DFT results

[transition-state theory on r2SCAN+rVV10] bare tungsten(110), reaction [C5H7O2]* + Mo(C6H6)2 → [C5H7O2]Mo(C6H6)* + C6H6 at a full inhibitor layer of acetylacetone (enol) (bound by Hacac → C5H7O2* + ½ H2; 2.7 per nm²), at a gas pressure of 10 Pa, in a 1.48 nm² simulation cell (remark: not checked against measurements; from a constrained structure, not a true saddle; with estimated vibrations): Arrhenius activation energy of the reaction from the adsorbed state at 250 °C = 1.99 eV, log10 of the pre-exponential factor for the reaction from the adsorbed state in s⁻¹ at 250 °C = 11.0, decadic logarithm of the rate coefficient in s⁻¹ for reaction out of the adsorbed state at 250 °C = -8.1